DFT results

Formula & Space group & Method & E_above_hull [meV/atom] & Cohesive energy per atom [eV atom⁻¹] & ρ [g/cm3] \\
\hline
FeZr6Br14 & Cmce & r2SCAN+rVV10 & 0.0 & 4.46 & 4.64 \\